Formula & Case & Method & Remark & C 1s binding energy (referenced to the vacuum level of the adsorbate-free surface, calibrated to one measured line) [eV] & C 1s binding energy shift relative to the substrate peak [eV] \\
\hline
bare 4H-SiC(11-20) & surface C atom (bonded to H and 3 Si; level with the adsorbate-free surface's top heavy atom) beside reacted HBr (split into Br (on Si) and H (on C)), coverage 0.93 per nm² & PBEsol ΔSCF on r2SCAN+rVV10 geometries & its lab check passed, but had no case like this; other products may be lower & 288.93 & 0.83 \\